## RuCo4Si10 (I4/mmm)
MACE-MPA-0 (machine-learned potential) results
formation enthalpy: -0.45 eV atom⁻¹

## Sc2Ge2Te5 (P-3m1)
rVV10 results
remark: doubtful: it includes the strain energy of another functional's geometry
formation enthalpy: -0.65 eV atom⁻¹

## CuP$_2$SbSe$_6$ (C2)
r²SCAN+rVV10 results
remark: doubtful: it includes the strain energy of another functional's geometry
formation enthalpy: -0.16 eV atom⁻¹

## Li3WCl6 (Fm-3m)
PET-MAD-S 1.6 (machine-learned potential) results
formation enthalpy: -1.20 eV atom⁻¹

## CrCdTe2 (R3m)
PBEsol results
remark: doubtful: it includes the strain energy of another functional's geometry
formation enthalpy: 0.02 eV atom⁻¹

## PbGeSeTe (R3m)
MACE-MPA-0 (machine-learned potential) results
formation enthalpy: -0.32 eV atom⁻¹

## SnGe$_2$ (I4/mmm)
MACE-MPA-0 (machine-learned potential) results
remark: doubtful: it relaxed to a cell whose proportions differ from the given one's by over 8%
formation enthalpy: 0.22 eV atom⁻¹

## VFeSb (F$\bar{4}$3m)
r2SCAN results
formation enthalpy: -0.12 eV atom⁻¹

## WTiSi$_2$ (Pmc2$_1$)
PET-OMat-S (machine-learned potential) results
formation enthalpy: -0.39 eV atom⁻¹

## HfSSe (C2/m)
LDA results
remark: doubtful: it includes the strain energy of another functional's geometry
formation enthalpy: -1.49 eV atom⁻¹

## ordered Ge$_{0.5}$Si$_{2.5}$N$_4$ (F$\bar{4}$3m)
PBEsol results
formation enthalpy: -1.03 eV atom⁻¹

## Fe$_3$CoNi$_2$ (P4/mmm)
SevenNet-0 (machine-learned potential) results
formation enthalpy: -0.06 eV atom⁻¹

## Nb5SiC6 (P31m)
revTPSS results
remark: doubtful: it includes the strain energy of another functional's geometry
formation enthalpy: -0.27 eV atom⁻¹

## Nb$_3$Al$_3$C$_5$ (P6$_3$/mmc)
PBE results
remark: doubtful: it includes the strain energy of another functional's geometry
formation enthalpy: -0.32 eV atom⁻¹

## HfZr$_2$N$_3$ (P$\bar{3}$m1)
PBE+rVV10L results
remark: doubtful: it includes the strain energy of another functional's geometry
formation enthalpy: -1.87 eV atom⁻¹

## WS$_3$ (P4/mbm)
PBEsol results
formation enthalpy: -0.16 eV atom⁻¹